Simulation summary

| crystal | symmetry | system | functional | remark | result |
|---|---|---|---|---|---|
| Si (001) (2×1 phase, H-capped elsewhere) | - | band of the antisymmetric deformation of SiH3 bonded to Ge (mixed with the antisymmetric deformation of SiH3 bonded to Si; 2 modes per cell) at the reacting site after the step Si2H6(g) → SiH3* + SiH3* (at the two atoms of one dimer (bare Si and bare Ge)), 2.4 nm² cell | rev-vdW-DF2 | not checked against measurements; the product may have lower forms | infrared intensity (per cell, field normal to the surface) 0.9 km/mol |
| a-InGaZnO4 cooled at a rate of 270 × 10¹² K/s | - | O atom (bonded to 3 In and 1 Zn at 1.88 to 2.49 Å), defect-free, quenched sample 4 | LAK on r2SCAN geometries | such values missed their lab check; a learned potential made the glass | quadrupole coupling C_Q of ¹⁷O -2.06 MHz |
| Cl overlayer of adatoms on Al-terminated Al3Ti(110) | - | 1.4 nm² cell | optB88-vdW//rev-vdW-DF2 | not checked against measurements | mean formation energy per adsorbate (0.7 per nm², against Cl2(g)) -2.33 eV; mean formation energy per adsorbate (2.9 per nm², against Cl2(g)) -2.34 eV; mean formation energy per adsorbate (4.3 per nm², against Cl2(g)) -2.34 eV |
| wurtzite GaN | No. 186 | substitutional Ru on the Ga site (RuGa), in its lowest form at each charge | HSE | the spin is unsure; not checked against measurements | transition level above the valence band top at a hydrostatic volume change of -1.5% (0/-1) 3.077 eV; transition level above the valence band top at a hydrostatic volume change of +1.5% (0/-1) 2.934 eV; transition level above the valence band top at -2% biaxial strain in the (001) plane (0/-1) 2.942 eV; transition level above the valence band top at +2% biaxial strain in the (001) plane (0/-1) 2.883 eV; transition level above the valence band top at -1% strain under uniaxial stress along [100] in the most favourable orientation (0/-1) 2.984 eV; transition level above the valence band top at +1% strain under uniaxial stress along [100] in the most favourable orientation (0/-1) 3.008 eV |